At the DFT (r2SCAN) level, tetragonal La<sub>2</sub>PdZn<sub>3</sub>Al<sub>4</sub> (P-4m2) shows a unscreened plasma energy of free electrons of 4.41 eV, a least unscreened plasma energy over polarisations of 4.10 eV, a lowest plasmon of 13.03 eV, a plasmonic quality −ε1/ε2 at 633 nm of 0.12, a sunlight absorbed by an opaque piece of 40 % and a daylight through a 10 nm film of 23 %.

According to DFT (r2SCAN), hexagonal CrMn<sub>6</sub>Ge<sub>6</sub> (P6/mmm) has a unscreened plasma energy of free electrons of 3.13 eV, a least unscreened plasma energy over polarisations of 2.68 eV, a lowest plasmon of 18.55 eV, a sunlight absorbed by an opaque piece of 46 %, a daylight through a 10 nm film of 21 % and a width of hyperbolic range of 0.00 eV.

According to r2SCAN+rVV10, orthorhombic LaPdSb<sub>3</sub> (Pbcm) has a unscreened plasma energy of free electrons of 3.25 eV, a least unscreened plasma energy over polarisations of 0.83 eV, a lowest plasmon of 14.45 eV, a plasmonic quality −ε1/ε2 at 633 nm of 0.07, a sunlight absorbed by an opaque piece of 40 % and a daylight through a 10 nm film of 27 %.

According to DFT (r2SCAN), TiPt12Sn3 (P4/mmm) has a unscreened plasma energy of free electrons of 2.06 eV, a least unscreened plasma energy over polarisations of 1.85 eV, a lowest plasmon of 22.87 eV, a sunlight absorbed by an opaque piece of 41 %, a daylight through a 10 nm film of 11 % and a width of hyperbolic range of 0.00 eV.

According to DFT (r2SCAN), tetragonal ZrTiCo (P4/nmm) has a unscreened plasma energy of free electrons of 4.21 eV, a least unscreened plasma energy over polarisations of 3.64 eV, a lowest plasmon of 15.68 eV, a sunlight absorbed by an opaque piece of 46 %, a daylight through a 10 nm film of 20 % and a width of hyperbolic range of 0.00 eV.

At the DFT (r2SCAN) level, rhombohedral Sc<sub>3</sub>Ag<sub>2</sub>Al<sub>7</sub> (R-3m) shows a unscreened plasma energy of free electrons of 3.58 eV, a least unscreened plasma energy over polarisations of 3.41 eV, a lowest plasmon of 14.57 eV, a sunlight absorbed by an opaque piece of 42 %, a daylight through a 10 nm film of 17 % and a width of hyperbolic range of 0.00 eV.

At the DFT (r2SCAN) level, monoclinic Y<sub>2</sub>RhZn<sub>3</sub> (Cm) shows a unscreened plasma energy of free electrons of 3.57 eV, a least unscreened plasma energy over polarisations of 2.69 eV, a lowest plasmon of 13.15 eV, a plasmonic quality −ε1/ε2 at 633 nm of 0.48, a sunlight absorbed by an opaque piece of 36 % and a daylight through a 10 nm film of 29 %.

According to r2SCAN+rVV10, In5Sn2Bi4 (P2/m) has a unscreened plasma energy of free electrons of 5.03 eV, a least unscreened plasma energy over polarisations of 3.52 eV, a lowest plasmon of 12.14 eV, a plasmonic quality −ε1/ε2 at 633 nm of 0.76, a sunlight absorbed by an opaque piece of 25 % and a daylight through a 10 nm film of 15 %.

According to DFT (r2SCAN), orthorhombic Sc<sub>5</sub>NiGa<sub>2</sub> (Pbam) has a unscreened plasma energy of free electrons of 2.02 eV, a least unscreened plasma energy over polarisations of 1.50 eV, a lowest plasmon of 13.68 eV, a plasmonic quality −ε1/ε2 at 633 nm of 0.13, a sunlight absorbed by an opaque piece of 45 % and a daylight through a 10 nm film of 34 %.

At the DFT (r2SCAN) level, orthorhombic Sr<sub>6</sub>PtAu<sub>5</sub> (Cmmm) shows a unscreened plasma energy of free electrons of 5.52 eV, a least unscreened plasma energy over polarisations of 5.43 eV, a lowest plasmon of 9.93 eV, a sunlight absorbed by an opaque piece of 41 %, a daylight through a 10 nm film of 50 % and a width of hyperbolic range of 0.00 eV.

According to DFT (r2SCAN), rhombohedral Fe<sub>4</sub>NiGe<sub>2</sub> (R-3m) has a unscreened plasma energy of free electrons of 5.72 eV, a least unscreened plasma energy over polarisations of 4.95 eV, a lowest plasmon of 19.19 eV, a plasmonic quality −ε1/ε2 at 633 nm of 0.10, a sunlight absorbed by an opaque piece of 40 % and a daylight through a 10 nm film of 25 %.

According to DFT (r2SCAN), Sc2Rh2Ga (Immm) has a unscreened plasma energy of free electrons of 4.07 eV, a least unscreened plasma energy over polarisations of 2.95 eV, a lowest plasmon of 12.18 eV, a sunlight absorbed by an opaque piece of 45 %, a daylight through a 10 nm film of 30 % and a width of hyperbolic range of 0.00 eV.

According to DFT (r2SCAN), tetragonal SrRh<sub>2</sub>Cu<sub>4</sub> (I4/mmm) has a unscreened plasma energy of free electrons of 4.29 eV, a least unscreened plasma energy over polarisations of 4.11 eV, a plasmonic quality −ε1/ε2 at 633 nm of 0.23, a sunlight absorbed by an opaque piece of 40 %, a daylight through a 10 nm film of 26 % and a width of hyperbolic range of 0.00 eV.

At the DFT (r2SCAN) level, orthorhombic SrNi<sub>2</sub>In<sub>5</sub> (Immm) shows a unscreened plasma energy of free electrons of 4.40 eV, a least unscreened plasma energy over polarisations of 3.93 eV, a lowest plasmon of 11.61 eV, a plasmonic quality −ε1/ε2 at 633 nm of 0.28, a sunlight absorbed by an opaque piece of 38 % and a daylight through a 10 nm film of 26 %.

According to DFT (r2SCAN), monoclinic Ca<sub>2</sub>Ga<sub>3</sub>Ge (Cm) has a unscreened plasma energy of free electrons of 3.62 eV, a least unscreened plasma energy over polarisations of 3.05 eV, a lowest plasmon of 13.51 eV, a sunlight absorbed by an opaque piece of 43 %, a daylight through a 10 nm film of 20 % and a width of hyperbolic range of 0.00 eV.

According to DFT (r2SCAN), orthorhombic AgZn<sub>2</sub>Al<sub>3</sub> (Cmc2<sub>1</sub>) has a unscreened plasma energy of free electrons of 5.66 eV, a least unscreened plasma energy over polarisations of 4.34 eV, a lowest plasmon of 12.73 eV, a plasmonic quality −ε1/ε2 at 633 nm of 0.32, a sunlight absorbed by an opaque piece of 27 % and a daylight through a 10 nm film of 8 %.

According to DFT (r2SCAN), monoclinic YZr<sub>5</sub>N<sub>6</sub> (C2/m) has a unscreened plasma energy of free electrons of 6.69 eV, a least unscreened plasma energy over polarisations of 6.32 eV, a lowest plasmon of 2.95 eV, a width of clear window above plasmon of 0.21 eV, a plasmonic quality −ε1/ε2 at 633 nm of 9.2 and a sunlight absorbed by an opaque piece of 14 %.

According to DFT (r2SCAN), Ta2Ni2Ga (Cmmm) has a unscreened plasma energy of free electrons of 4.66 eV, a least unscreened plasma energy over polarisations of 3.04 eV, a lowest plasmon of 17.47 eV, a sunlight absorbed by an opaque piece of 42 %, a daylight through a 10 nm film of 21 % and a width of hyperbolic range of 0.00 eV.

At the DFT (r2SCAN) level, ScZrPt4Ga2 (P-6m2) shows a unscreened plasma energy of free electrons of 4.50 eV, a least unscreened plasma energy over polarisations of 2.94 eV, a lowest plasmon of 13.95 eV, a sunlight absorbed by an opaque piece of 47 %, a daylight through a 10 nm film of 35 % and a width of hyperbolic range of 0.00 eV.

According to DFT (r2SCAN), La₂Ni₄CuB₄ (C2/m, monoclinic) has a unscreened plasma energy of free electrons of 2.36 eV, a least unscreened plasma energy over polarisations of 2.06 eV, a lowest plasmon of 14.59 eV, a sunlight absorbed by an opaque piece of 48 %, a daylight through a 10 nm film of 26 % and a width of hyperbolic range of 0.00 eV.

At the DFT (r2SCAN) level, rhombohedral Sc<sub>2</sub>VCo<sub>3</sub> (R-3m) shows a unscreened plasma energy of free electrons of 4.29 eV, a least unscreened plasma energy over polarisations of 4.01 eV, a lowest plasmon of 11.59 eV, a sunlight absorbed by an opaque piece of 40 %, a daylight through a 10 nm film of 15 % and a width of hyperbolic range of 0.00 eV.

According to DFT (r2SCAN), tetragonal Mg<sub>3</sub>Rh<sub>2</sub>Pd (P4/mmm) has a unscreened plasma energy of free electrons of 5.70 eV, a least unscreened plasma energy over polarisations of 5.30 eV, a lowest plasmon of 15.01 eV, a plasmonic quality −ε1/ε2 at 633 nm of 0.51, a sunlight absorbed by an opaque piece of 34 % and a daylight through a 10 nm film of 31 %.

At the DFT (r2SCAN) level, TiAgZn (P4/nmm) shows a unscreened plasma energy of free electrons of 3.99 eV, a least unscreened plasma energy over polarisations of 2.90 eV, a lowest plasmon of 11.98 eV, a plasmonic quality −ε1/ε2 at 633 nm of 0.30, a sunlight absorbed by an opaque piece of 35 % and a daylight through a 10 nm film of 22 %.

At the DFT (r2SCAN) level, rhombohedral Y<sub>4</sub>MgAg<sub>2</sub>Au (R-3m) shows a unscreened plasma energy of free electrons of 3.68 eV, a least unscreened plasma energy over polarisations of 3.38 eV, a lowest plasmon of 11.36 eV, a plasmonic quality −ε1/ε2 at 633 nm of 0.22, a sunlight absorbed by an opaque piece of 42 % and a daylight through a 10 nm film of 39 %.